| formula | symmetry | system | measured | theory | remark | least direct gap by G0W0 from r2SCAN [eV] | excess of the least direct gap over the band gap by G0W0 from r2SCAN [eV] |
|---|---|---|---|---|---|---|---|
| Al7 Li3 Mg2 Sb4 Te8 | #1 | start: r²SCAN | - | G0W0@r²SCAN | - | 2.46 | 0.00 |
| Ho1 O4 Ta1 | #15 | - | - | G0W0@r²SCAN | 4f levels left out | 6.53 | 0.16 |
| Hf2Ta2O9 | Ima2 | start: r²SCAN | - | G0W0@r²SCAN | - | 4.47 | 0.00 |
| Cd1 Na1 P1 | #62 | - | - | G0W0@r²SCAN | - | 0.90 | 0.00 |
| zinc blende Ge0.5Si0.5 | - | start: r²SCAN | - | G0W0@r²SCAN | - | 2.61 | 1.35 |
| NaCdInI4 | Pnma | start: r²SCAN | - | G0W0@r²SCAN | - | 3.37 | 0.05 |
| AuInSe2 | I-42m | start: r²SCAN | - | G0W0@r²SCAN | - | 3.00 | 0.19 |
| 2H ε-GaSe | - | start: r²SCAN | smallest direct gap 2.03 eV (ε, single crystal, optical absorption) | G0W0@r²SCAN | - | 2.18 | 0.00 |
| C3 Cl2 O3 Os1 | #144 | start: r²SCAN | - | G0W0@r²SCAN | - | 6.35 | 0.05 |
| Al1 Cs3 O3 | #12 | - | - | G0W0@r²SCAN | - | 5.24 | 0.14 |
| Pm4O5Se | P-3m1 | start: r²SCAN | - | G0W0@r²SCAN | 4f levels left out | 4.32 | 0.24 |
| pyrochlore Y2Ge2O7 | - | start: r²SCAN | - | G0W0@r²SCAN | - | 6.10 | 0.16 |
| BiTeOF7 | Cc | start: r²SCAN | - | G0W0@r²SCAN | - | 7.51 | 0.15 |
| Hf1 K2 Pd3 Se6 | #166 | start: r²SCAN | - | G0W0@r²SCAN | - | 1.39 | 0.03 |
| Sc2Te3 | Fddd | start: r²SCAN | - | G0W0@r²SCAN | - | 1.16 | 0.01 |
| α-SnS | - | start: r²SCAN | smallest direct gap 1.3 eV (orthorhombic, bulk) | G0W0@r²SCAN | - | 1.69 | 0.31 |